BiO2 (P-1), Ru substituting for Bi (6-fold site), 1 in 12 | DFT-HSE06 | computed widest gap near the Fermi level 1.794 eV | computed gap between filled and empty levels 1.794 eV | net spin moment of the cell 3 μB | largest spin moment on one atom 1.806 μB; vs lab value: undoped BiO2 (monoclinic, C2/c): optical gap = 2.0 eV (powder, UV-Vis diffuse reflectance)
KLaO2 (P63/mmc), Sr substituting for K (Sr_K), 1 in every 8 substituted | DFT-HSE06 (remark: doubtful: it includes the strain energy of another functional's geometry) | substitution energy 0.66 eV
ZrIrPdAl (110) surface (F-43m), thickness t = 4.5 Å | DFT (LDA) | density of states within about 0.2 eV of the Fermi level 0.779 states/eV per atom
Ba2Sr4Bi3O2 (I4/mmm) | DFT-PBEsol | lowest optical phonon at the zone centre (negative if imaginary) 29.32 cm⁻¹
MgPt2In, (100)-oriented slab, ~8 Å thick ({110} of the parent tetragonal lattice), outermost In replaced by Cd | DFT-HSE06 | density of states within about 0.2 eV of the Fermi level 0.287 states/eV per atom
VCo4Al5 (101) surface (P4/mmm), thickness t = 11.0 Å | DFT-PBEsol | mean distance to the nearest neighbour 2.422 Å | distance between the film's outermost nuclei 10.57 Å | shortest distance between two atoms 2.368 Å
Ba2CuO3 (Immm), P substituting for Cu (P_Cu), 20% P-doped | HSEsol (remark: doubtful: the average over energy may be far from the value at the Fermi level itself, and can even change the other way) | density of states within about 0.4 eV of the Fermi level 0.094 states/eV per atom
TaNiAl2, (110)-oriented slab, slab thickness of about 8 Å, surface indexed in the ordered cell | DFT-HSE06 | work function 4.42 eV